Crystal  Symmetry  Theory  Formation energy from the elements [eV/atom]
Li5NS  P63/mmc  r2SCAN+rVV10  -0.82
Sn2P2S6  Cc  r2SCAN+rVV10  -0.41
CaGeF6  R-3  DFT-r2SCAN  -3.30
CsKIBr  Pmma  DFT-PBE  -1.60
CsCuCo2O6  P-1  DFT-r2SCAN  -1.15
LaMn2F7  I4/mmm  DFT-r2SCAN  -3.46
FeTlAs  P4/mmm  DFT-PBE  -0.02
(SCl2)(POCl3)  P-1  r2SCAN+D4  -0.86
LiFeP2S6  C2  r2SCAN+rVV10  -0.57
BaLa2Be2HfO8  P-3  DFT-HSE06  -3.21
Mn8Ir2Pt7Ga2  I4mm  DFT-r2SCAN  -0.63
SrSi2S5  Fd-3m  DFT-r2SCAN  -1.23
Y2MnFeO6  P21/c  DFT-r2SCAN  -2.92
MgMnTe2  Pna21  r2SCAN+rVV10  -0.78
Ca2VCo2Ge5  Ibam  DFT-r2SCAN  -0.38
CsMoTc2As3  P21/m  r2SCAN+rVV10  -0.40